Crystal	System	Theory	Remark	Result
gaseous Ga(NEt2)2⁺	singlet, cation of: bis(diethylamido)gallium	ωB97X-D3(BJ)	-	Ga-N distance (center to ligand) 1.754 Å; N-Ga-N angle 176 degrees
gaseous Ga(guan)	guan: N,N'-diisopropyl-2-dimethylamidoguanidinato	PBE0-D3(BJ)	-	Ga-N distance (centre to ligand) 2.114 Å; intrinsic atomic orbital charge on the central Ga 0.25 e; Bader charge on the central Ga 0.61 e
intermediate in the aqueous cleavage of the Ga-N bond of [Ga(OH)3-NH2]⁻ (a cluster model of GaN in an alkali) by H2O2 (keeping its O-O bond)	3 further explicit waters, etchant at 1 mol/L, a path on which the metal first binds the new group; at this point: with the bond whole and a new group other than water on the metal	B3LYP-D4/C-PCM	-	Ga-N distance (bond to the leaving group) 2.123 Å
gaseous Ga(NH2)3⁻	doublet, anion of: triamidogallium	ωB97X-D3(BJ)	the ion is at best metastable	Ga-N distance (center to ligand) 1.925 Å; N-Ga-N angle 110 degrees
gaseous Ga(NCO)⁻	doublet, anion of: (isocyanato)gallium	ωB97X-D3(BJ)	-	Ga-N distance 2.026 Å